Simulation summary

Task: estimate the r²SCAN result for Rb2MnBr4 (Fmmm) (-2% strain applied along the [001] axis).
Answer: lattice parameter a 7.580 Å, unit-cell parameter b 7.588 Å, unit cell dimension c 16.65 Å, mass density 3.783 g cm⁻³, average distance from each atom to its closest neighbor 2.859 Å and shortest Br–neighbor distance in the first coordination shell 2.642 Å

Task: estimate the GGA-PBEsol result for Mg3ScTe4 (Cmmm).
Answer: E_f -0.88 eV atom⁻¹